Task: estimate the r2SCAN+rVV10 result for (cyclopentadienyl)tris(dimethylamido)hafnium adsorbed on methylated amorphous SiO2 (a model of SiOCH), with 2.8 Si-CH3 and 1.4 OH per nm² (1.45 nm² cell) (remark: not checked against measurements; one patch of a glass that a learned potential made; the slab may have a lower form).
Answer: adsorption energy for molecular (undissociated) adsorption, negative if favorable -1.01 eV

Q: What does HSE06-D3(BJ)//r2SCAN+rVV10 give for MoCl5 adsorbed on amorphous Si3N4, surface groups: 4.3 NH2/nm² + 4.3 NH/nm² (lateral cell area: 1.16 nm²) (remark: not checked against measurements; includes a surface proton's move; one patch of a glass that a learned potential made; the slab has a lower form)?
A: The adsorption energy for molecular (undissociated) adsorption, negative if favorable is -2.83 eV.

Q: What does r2SCAN+rVV10 give for bis(ethylcyclopentadienyl)ruthenium adsorbed on a full inhibitor layer of diethyl sulfide (bound by Et2S → C2H5S* + C2H5*; 2.5 per nm²) on bare Ru(0001) (1.57 nm² cell) (remark: not checked against measurements)?
A: The adsorption energy for molecular (undissociated) adsorption, negative if favorable is -0.80 eV.

Task: estimate the rev-vdW-DF2//r2SCAN+rVV10 result for 1-octanethiol adsorbed on clean molybdenum (110) surface (lateral cell area: 1.54 nm²) (remark: this method missed its lab check on desorption).
Answer: adsorption energy for molecular (undissociated) adsorption, negative if favorable -2.26 eV

Q: What does rev-vdW-DF2//r2SCAN+rVV10 give for thiophene adsorbed on bare W(110) (1.13 nm² cell) (remark: this method missed its lab check on desorption)?
A: The adsorption energy for molecular (undissociated) adsorption, negative if favorable is -2.73 eV.

Q: What does r2SCAN+rVV10 give for tricarbonyl(2,3-dimethylbutadiene)ruthenium adsorbed on a full inhibitor layer of butanal (bound by butanal → C4H7O* + ½ H2; 5.6 per nm²) on bare TiN(100) surface (lateral cell area: 1.78 nm²) (remark: not checked against measurements)?
A: The adsorption energy for molecular (undissociated) adsorption, negative if favorable is -0.61 eV.

Task: estimate the HSE06-D3(BJ)//r2SCAN+rVV10 result for GaCl3 adsorbed on a full inhibitor layer of (dimethylamino)trimethylsilane (bound by SiMe3(NMe2) + H* → SiC3H9* + C2H7N; 2.7 per nm²), less one molecule per cell, on amorphous Al2O3 surface with an OH density of 7.2 nm⁻² (lateral cell area: 1.11 nm²) (remark: not checked against measurements; one patch of a glass that a learned potential made; the slab has a lower form).
Answer: adsorption energy for molecular (undissociated) adsorption, negative if favorable -2.27 eV

Q: What does r2SCAN+rVV10 give for MoCl5 adsorbed on a full inhibitor layer of butanethiol (bound by BuSH → C4H9S* + ½ H2; 6.1 per nm²), less one molecule per cell, on bare Cu(111) (1.48 nm² cell) (remark: not checked against measurements; it binds more strongly between the inhibitors; the adsorbed precursor is ionized, so this holds only at about one per cell)?
A: The adsorption energy for molecular (undissociated) adsorption, negative if favorable is -1.76 eV.